rev-vdW-DF2 run on carbon-depositing step CCHCHC* → CHCHC* + C* on the (0001) face of ruthenium finished: breaking C–C bond length in the transition state = 2.00 Å, TS imaginary mode frequency with a frozen slab (absolute value) = 451 cm-1, Bader charge on the adsorbate in the transition state (net) = -1.14 e, E_ZPE(TS) − E_ZPE(IS) = -0.06 eV
rev-vdW-DF2 run on CHCC* dissociation into CH* and C2* on Mo(110) finished: breaking C–C bond length in the transition state = 1.95 Å, TS imaginary mode frequency with a frozen slab (absolute value) = 398 cm-1, Bader charge on the adsorbate in the transition state (net) = -2.01 e, E_ZPE(TS) − E_ZPE(IS) = -0.05 eV